Calculated properties

1. sodium iodide (100) [Fm-3m] grown on barium metasilicate (001) [P2<sub>1</sub>2<sub>1</sub>2<sub>1</sub>]: r²SCAN+rVV10 with HSE06 band edges valence offset (film less substrate) 1.72 eV, conduction offset (film less substrate) -0.272 eV
2. film of cadmium selenide (110) [F-43m] on Mg<sub>2</sub>PN<sub>3</sub> (100) [Cmc2<sub>1</sub>]: r²SCAN+rVV10 work of separation 0.619 J/m², shortest distance across 2.27 Å, interface dipole 1.70 eV
3. chromium (110)/dititanium nitride (111): r²SCAN+rVV10 work of separation 3.44 J/m², work of adhesion (at most twice the metal's surface energy) 3.44 J/m², contact angle 84.5 degrees, spacing 2.02 Å
4. Nb<sub>3</sub>Pt (100) [Pm-3n] deposited on aluminum nitride (11-20) [P6<sub>3</sub>mc]: r²SCAN+rVV10 with HSE06 band edges (remark: this method failed a lab check: a barrier's change between two metals on one substrate) electron barrier 2.70 eV, hole barrier 2.94 eV
5. Rh on SiGe(001): r²SCAN with HSE06 band edges electron barrier 0.743 eV, hole barrier 0.291 eV
6. double perovskite NaCa<sub>2</sub>IO<sub>6</sub>: G0W0 from r²SCAN (with r²SCAN's spin-orbit coupling added) theoretical least direct gap by G0W0 with spin-orbit coupling 5.92 eV, theoretical excess of the least direct gap over the band gap by G0W0 with spin-orbit coupling 0.13 eV
7. Pm-3m BaZrO3(110) on Pm-3m UO3(110), fit 2: r²SCAN+rVV10 with HSE06 band edges valence offset (film less substrate) -0.411 eV, conduction offset (film less substrate) 1.93 eV
8. Pm-3m SrTiO3(110) on P2/c GdTaO4(001): r²SCAN+rVV10 with HSE06 band edges (remark: 4f levels left out) valence offset (film less substrate) 0.735 eV, conduction offset (film less substrate) -1.53 eV
9. monoclinic Tl<sub>2</sub>Ge<sub>2</sub>O<sub>7</sub> [C2/m]: derived from HSE06 and from an estimate of the branch point (r²SCAN) shifted height of the branch point above the conduction-band bottom 1.200 eV
10. potassium telluride (110) [Fm-3m] grown on lead titanate (100) [Pm-3m], lattice match 2: r²SCAN+rVV10 with HSE06 band edges valence offset (film less substrate) 1.43 eV, conduction offset (film less substrate) 1.50 eV
11. film of zirconium carbide (100) [Fm-3m] on barium selenide (100) [Fm-3m], lattice match 2: r²SCAN+rVV10 (remark: this method failed a lab check: work of separation) work of separation 0.584 J/m²
12. potassium oxide (110) [Fm-3m] grown on copper tantalum sulfide (110) [P-43m]: r²SCAN+rVV10 with HSE06 band edges valence offset (film less substrate) 1.16 eV, conduction offset (film less substrate) 1.53 eV
13. B4C [C2]: DD-r²SCANH theoretical band gap 4.14 eV [experiment: B4C (icosahedral, R-3m): band gap = 2.0 eV]
14. film of scandium arsenide (100) [Fm-3m] on manganese(II) oxide (100) [Fm-3m]: r²SCAN+rVV10 shortest distance across 2.04 Å, interface dipole 0.781 eV
15. film of TiAlN<sub>2</sub> (001) [P4/mmm] [rock salt (100)] on indium fluoride (01-12) [R-3c]: r²SCAN+rVV10 shortest distance across 1.74 Å, interface dipole -1.50 eV
16. Ti<sub>5</sub>Te<sub>4</sub> (100) [I4/m] deposited on Ba<sub>3</sub>As<sub>2</sub>O<sub>8</sub> (0001) [R-3m]: r²SCAN+rVV10 with HSE06 band edges (remark: this method failed a lab check: a barrier's change between two metals on one substrate) electron barrier 3.76 eV, hole barrier 2.51 eV